LaGaSc2O6 (space group #146), ε_biax = -3.6% in the (10-10) plane by PET-OMAD-S+D3(BJ) (machine-learned potential) => energy relative to the unstrained cell 19.30 meV/atom, mean in-plane stress, positive in tension -7.098 GPa